Calculated properties

## (10-14)-oriented rhombohedral TlTmS₂ surface (No. 166), terminated by S over TlTm, from the bulk band edges
r²SCAN+rVV10 results
remark: 4f levels left out
EA: 2.8 eV

## (001)-oriented tetragonal AgMg₂AlTe₄ surface (No. 121), terminated by a half-occupied layer of Mg over 2 Te, from the bulk band edges
HSE06 results
EA: 4.2 eV

## PKU-5 (Al4B6O15), (10-10) surface, ending in O over B (out of BO2), O, BO (out of B4O4) and O, from the bulk band edges
HSE06 results
EA: 1.7 eV

## (10-1)-oriented monoclinic LaNb₃O₉ surface (No. 11), terminated by 2 O over La and O, from the bulk band edges
r2SCAN results
EA: 2.9 eV

## Ca4Nb2O9 (P21/c), (001) surface, ending in half a plane of Ca over O, from the bulk band edges
r2SCAN results
EA: 0.4 eV

## (011)-oriented triclinic NaLiCO₃ surface (No. 1), terminated by Li over Li₂O, from the bulk band edges
HSE06 results
EA: 0.1 eV

## (11-22)-oriented trigonal LaInTeO₆ surface (No. 149), terminated by O over O, from the bulk band edges
HSE06 results
EA: 3.5 eV

## Ba3SiO (Pnma), (001) surface, ending in 2 Ba over Ba, from the bulk band edges
r²SCAN+rVV10 results
EA: 1.4 eV